Rb2CuZn3Sb4 [P42/mcm] | r2SCAN+rVV10 | D_calc: 5.60 g/cc | decomposition energy ΔE_d (compound minus competing phases): 41 meV atom⁻¹ | atomization energy per atom: 2.48 eV/atom | D(E_F): 0.21 per eV per atom
TiMoBe4 [P-3m1] | r²SCAN | total magnetic moment per atom: 0.00 μB/atom